Simulation summary

## VFe2B4(112) (Immm)
r²SCAN results
adsorption energy of whole H2O in r2SCAN: -0.70 eV

## MgHf(001) (P4/nmm)
r²SCAN results
adsorption energy of whole H2O in r2SCAN: -0.59 eV

## YZrN2(10-14) (R-3m)
r²SCAN results
adsorption energy of whole H2O in r2SCAN: -0.64 eV

## Zr4BN2(31-1) (C2/m)
r²SCAN results
adsorption energy of whole H2O in r2SCAN: -0.86 eV

## HfTi2N2(103) (Immm)
r²SCAN results
adsorption energy of whole H2O in r2SCAN: -0.73 eV

## C49 HfGe2(010)
r²SCAN results
adsorption energy of whole H2O in r2SCAN: -0.52 eV

## L12 Fe3Ge(111)
r²SCAN results
adsorption energy of whole H2O in r2SCAN: -0.34 eV

## VNi15Sn4(115) (P4/mmm)
r²SCAN results
adsorption energy of whole H2O in r2SCAN: -0.78 eV